Calculated properties

* EuClF (space group P4/nmm): r²SCAN avg. on-site spring constant k of Eu 103 N/m, avg. on-site spring constant k of Cl 55 N/m, avg. on-site spring constant k of F 77 N/m
* Mg14NiMnO16 (space group P4/mmm): r2SCAN+U avg. on-site spring constant k of Mg 186 N/m, avg. on-site spring constant k of Ni 205 N/m, avg. on-site spring constant k of Mn 195 N/m, avg. on-site spring constant k of O 194 N/m
* Hf3B4 (space group Immm): r²SCAN avg. on-site spring constant k of Hf 278 N/m, avg. on-site spring constant k of B 211 N/m
* ZnBeSe2 (space group Cm): r²SCAN avg. on-site spring constant k of Zn 111 N/m, avg. on-site spring constant k of Be 110 N/m, avg. on-site spring constant k of Se 154 N/m
* zircon-type thorium germanate: r²SCAN avg. on-site spring constant k of Th 302 N/m, avg. on-site spring constant k of Ge 574 N/m, avg. on-site spring constant k of O 223 N/m
* cesium nitrite (CsNO2) (space group P3121): r²SCAN avg. on-site spring constant k of Cs 30 N/m, avg. on-site spring constant k of N 578 N/m, avg. on-site spring constant k of O 330 N/m
* calcium plumbate (Ca2PbO4) (space group Pbam): r²SCAN avg. on-site spring constant k of Ca 137 N/m, avg. on-site spring constant k of Pb 335 N/m, avg. on-site spring constant k of O 143 N/m
* Li3SmSb2 (space group P-3m1): r²SCAN avg. on-site spring constant k of Li 39 N/m, avg. on-site spring constant k of Sm 84 N/m, avg. on-site spring constant k of Sb 91 N/m
* Cs2NaMoBr6 (space group Fm-3m): r2SCAN+U+rVV10 avg. on-site spring constant k of Cs 19 N/m, avg. on-site spring constant k of Na 36 N/m, avg. on-site spring constant k of Mo 206 N/m, avg. on-site spring constant k of Br 58 N/m
* MgO (space group P63mc): r²SCAN avg. on-site spring constant k of Mg 220 N/m, avg. on-site spring constant k of O 213 N/m
* (H3O)2ZrF6 (space group C2/c): r2SCAN+rVV10 avg. on-site spring constant k of Zr 465 N/m, avg. on-site spring constant k of O 697 N/m, avg. on-site spring constant k of H 213 N/m, avg. on-site spring constant k of F 127 N/m
* hexagonal lithium potassium sulfate: r²SCAN avg. on-site spring constant k of K 35 N/m, avg. on-site spring constant k of Li 80 N/m, avg. on-site spring constant k of S 1266 N/m, avg. on-site spring constant k of O 363 N/m
* rhombohedral neodymium aluminum borate: r²SCAN avg. on-site spring constant k of Nd 249 N/m, avg. on-site spring constant k of Al 307 N/m, avg. on-site spring constant k of B 637 N/m, avg. on-site spring constant k of O 374 N/m
* C10H14B2Cl4MnN2O4 (space group P-1): r2SCAN+rVV10 avg. on-site spring constant k of N 889 N/m, avg. on-site spring constant k of H 238 N/m, avg. on-site spring constant k of Mn 81 N/m, avg. on-site spring constant k of B 653 N/m, avg. on-site spring constant k of C 803 N/m, avg. on-site spring constant k of O 516 N/m
* C4H2N3O4Rb (space group P21/c): r2SCAN+rVV10 avg. on-site spring constant k of Rb 35 N/m, avg. on-site spring constant k of C 836 N/m, avg. on-site spring constant k of O 454 N/m, avg. on-site spring constant k of N 680 N/m, avg. on-site spring constant k of H 194 N/m
* hafnium pyrovanadate (HfV2O7) (space group Pa-3): r²SCAN avg. on-site spring constant k of Hf 328 N/m, avg. on-site spring constant k of V 803 N/m, avg. on-site spring constant k of O 251 N/m
* 1T-ZrTe2 (space group P-3m1): r2SCAN+rVV10 avg. on-site spring constant k of Zr 105 N/m, avg. on-site spring constant k of Te 93 N/m
* HgVO3 (space group P-1): r2SCAN+rVV10 avg. on-site spring constant k of Hg 137 N/m, avg. on-site spring constant k of V 644 N/m, avg. on-site spring constant k of O 246 N/m
* Mn3SbTe3 (space group P63/m): r2SCAN+rVV10 avg. on-site spring constant k of Mn 81 N/m, avg. on-site spring constant k of Sb 63 N/m, avg. on-site spring constant k of Te 88 N/m
* ZnH2Se2O8 (space group P21/c): r²SCAN avg. on-site spring constant k of Zn 129 N/m, avg. on-site spring constant k of H 217 N/m, avg. on-site spring constant k of Se 946 N/m, avg. on-site spring constant k of O 306 N/m
* Ba3CaIr2O9 (space group P-3m1): r²SCAN avg. on-site spring constant k of Ba 85 N/m, avg. on-site spring constant k of Ca 178 N/m, avg. on-site spring constant k of Ir 633 N/m, avg. on-site spring constant k of O 172 N/m
* Ti4GaC3 MAX phase: r²SCAN avg. on-site spring constant k of Ti 279 N/m, avg. on-site spring constant k of Ga 81 N/m, avg. on-site spring constant k of C 260 N/m
* Co2AlSi2 (space group P-3m1): r²SCAN avg. on-site spring constant k of Co 220 N/m, avg. on-site spring constant k of Al 191 N/m, avg. on-site spring constant k of Si 172 N/m
* K2BaCr2O8 (space group R-3m): r²SCAN avg. on-site spring constant k of K 39 N/m, avg. on-site spring constant k of Ba 82 N/m, avg. on-site spring constant k of Cr 1024 N/m, avg. on-site spring constant k of O 262 N/m
* RbCO2N4 (space group C2/c): r²SCAN avg. on-site spring constant k of Rb 31 N/m, avg. on-site spring constant k of C 740 N/m, avg. on-site spring constant k of O 368 N/m, avg. on-site spring constant k of N 630 N/m
* Nd2RhSi3 (space group P6/mmm): r²SCAN avg. on-site spring constant k of Nd 105 N/m, avg. on-site spring constant k of Rh 147 N/m, avg. on-site spring constant k of Si 152 N/m
* Sr2MnO4 (space group I4/mmm): r2SCAN+U avg. on-site spring constant k of Sr 135 N/m, avg. on-site spring constant k of Mn 399 N/m, avg. on-site spring constant k of O 169 N/m
* Rb2CuRhCl6 (space group Fm-3m): r²SCAN avg. on-site spring constant k of Rb 28 N/m, avg. on-site spring constant k of Cu 30 N/m, avg. on-site spring constant k of Rh 228 N/m, avg. on-site spring constant k of Cl 60 N/m
* Y4MnOSe6 (space group P63mc): r²SCAN avg. on-site spring constant k of Y 117 N/m, avg. on-site spring constant k of Mn 65 N/m, avg. on-site spring constant k of O 143 N/m, avg. on-site spring constant k of Se 97 N/m
* SrFe2As2 (space group I4/mmm): r²SCAN avg. on-site spring constant k of Sr 50 N/m, avg. on-site spring constant k of Fe 132 N/m, avg. on-site spring constant k of As 135 N/m
* Ni2PdF8 (space group C2/m): r2SCAN+U avg. on-site spring constant k of Ni 209 N/m, avg. on-site spring constant k of Pd 729 N/m, avg. on-site spring constant k of F 147 N/m
* YMnO3 (space group P63cm): r2SCAN+U avg. on-site spring constant k of Y 248 N/m, avg. on-site spring constant k of Mn 272 N/m, avg. on-site spring constant k of O 190 N/m